* Ba6PSe2Cl3 (C2/m): r2SCAN+rVV10 average volume per atom 33.7 Å^3/atom
* rhombohedral Y$_5$S$_4$ (#166): r2SCAN optical absorption per unit volume of a small spherical particle in water between 400 and 700 nm 50 μm²/μm³, optical absorption per unit volume of a small spherical particle in water between 700 and 1350 nm 5.4 μm²/μm³
* tetragonal NaTl$_2$ (#139): r2SCAN R(450 nm) 77 %, R(550 nm) 68 %, R(633 nm) 66 %, R(650 nm) 63 %
* monoclinic Na$_3$CmI$_6$ (#5): r2SCAN+rVV10 E$_f$ -1.49 eV per atom